## ScAgSSe [Cm], -3% biaxial strain in the (010) plane
revTPSS results
calculated smallest direct gap: 1.408 eV

## In4SnSb [P4mm]
DFT-HSE06 results
energy of formation: 0.1 eV/atom

## Ba2CaBi2 [P-3m1]
PET-OMAD-S (machine-learned potential) results
shear modulus (Hill average): 10.02 GPa
Young's modulus (Hill average): 26.53 GPa
elastic constant C11: 39.60 GPa
elastic constant C12: 23.94 GPa
elastic constant C13: 14.07 GPa
elastic constant C33: 42.90 GPa

## Ba2RuZnO6 [Fm-3m], -2% uniaxial strain along [111]
DFT-PBEsol results
remark: not the ground state
volume: 13 Å³/atom